Simulation summary

| compound | expt. | method | remark | static relative permittivity |
|---|---|---|---|---|
| t-zirconium dioxide | static permittivity = 26 (tetragonal, ceramic, 298 K, at 100 kHz) | DFT-PBEsol | doubtful | 50.0 |